Calculated properties

Calculations on a film of tetragonal Ta$_{2}$Si(101) on hexagonal MgB$_{2}$(0001) with r2SCAN+rVV10 yield an ideal work of separation of 4.68 J/m², a minimum atom–atom distance between film and substrate of 2.09 angstrom and a contact potential difference Φ(Ta$_{2}$Si) − Φ(MgB$_{2}$) of -1.67 eV.

Calculations on a film of orthorhombic Te$_{2}$SO$_{7}$(010) on tetragonal ThOTe(001) with r2SCAN+rVV10 yield an ideal work of separation of 0.138 J/m², a minimum atom–atom distance between film and substrate of 3.03 angstrom and a dipole-induced potential shift at the interface of -0.472 eV.

With r2SCAN+rVV10, we obtain for a film of fcc Ni(111) on layered LiNbO$_{2}$(0001) a minimum atom–atom distance between film and substrate of 2.46 angstrom and a dipole-induced potential shift at the interface of 3.22 eV.

Calculations on 1L-MoSSe (S side down) contacted by CoSi$_{2}$(111) with r2SCAN+rVV10 yield a rigid work of separation of 0.420 J/m², an interfacial separation d$_{int}$ of 2.87 angstrom, a contact work function of 5.27 eV and a vacuum level with the sheet relative to that without it of -0.810 eV.

With r2SCAN+rVV10, we obtain for monolayer antimonene on Nb(110) a rigid work of separation of 1.66 J/m², an interfacial separation d$_{int}$ of 2.53 angstrom, a contact work function of 4.68 eV and a vacuum level with the sheet relative to that without it of -0.410 eV.

Calculations on a film of cubic Mg$_{3}$NF$_{3}$(100) on cubic GaAs(100), fit 2 with r2SCAN+rVV10 with HSE06 band edges yield a barrier height for holes going from Mg$_{3}$NF$_{3}$ to GaAs of -2.55 eV and a barrier height for electrons going from GaAs to Mg$_{3}$NF$_{3}$ of 1.63 eV.

With r2SCAN+rVV10, we obtain for P63/mmc Na3Sb(10-10) on R-3c Al2O3(01-12) an ideal work of separation of 0.696 J/m², a minimum atom–atom distance between film and substrate of 2.14 angstrom and a dipole-induced potential shift at the interface of -1.32 eV.

Calculations on TiN(001) with a Bi(0001) overlayer with r2SCAN+rVV10 yield an ideal work of separation of 0.700 J/m², an interfacial work of adhesion (bounded above by 2γ of the metal) of 0.622 J/m², a contact angle of 0 ° and an equilibrium interface separation d$_{eq}$ of 2.95 angstrom.